Simulation summary

Q: What does optB86b-vdW give for AuCu4In3 (Pmm2, no. 25)?
A: The calculated bandgap is 0.00 eV.

Task: estimate the r²SCAN result for Rh4Sn3Pb5 (P-43m, no. 215).
Answer: E_form -0.19 eV per atom